crystal & symmetry & case & theory & remark & total spin moment per cell [Bohr magnetons] & largest single-site spin moment (m$_{max}$) [Bohr magnetons] \\
\hline
PoSbBr & P3m1 & tantalum-on-polonium substitution (Ta$_{\mathrm{Po}}$), 1 in 9 & optB88-vdW & doubtful: the moment doesn't fit the electron count, so bands are partly filled on this k-mesh & 0.748 & 0.325 \\
In$_{3}$Ga$_{4}$AlSb$_{8}$ & Cm & neutral vacant gallium site (Va$_{\mathrm{Ga}}$) (site 1 of 4), 48-atom cell & GGA-PBEsol & doubtful: the moment doesn't fit the electron count, so bands are partly filled on this k-mesh & 0.605 & 0.062 \\